Simulation summary

PBEsol gives hexagonal ZrSi₂ in P6₄22, No. 181 a density of states within about 0.2 eV of the Fermi energy of 0.436 states/eV per atom, an isotropic shear modulus μ (Hill approximation) of 102.7 GPa, a Young's modulus E in the Hill approximation of 248.4 GPa, an elastic stiffness c11 of 285.6 GPa, an elastic stiffness c12 of 71.00 GPa and an elastic stiffness c13 of 48.97 GPa. Experimentally, ZrSi2 (Cmcm) has a Young's modulus of 259.97 GPa. evGW0@PBEsol gives K2CdTiO4 in I-4 (+2.25% shear strain between [001] and [110]) a theoretical Eg^dir of 5.262 eV. mBEEF predicts that orthorhombic Ta₂AlLuN₄O₂ in Fmm2, No. 42 has a median energy of optical excitations of 4.932 eV. PBEsol predicts that orthorhombic SnSr₃Te₄ in Pmm2, No. 25 (+2% [001] uniaxial strain, lateral dimensions fixed) has an E_strained − E_unstrained of 2.226 meV per atom and a longitudinal stress in uniaxial tension (+) or compression (−) of 1.104 GPa.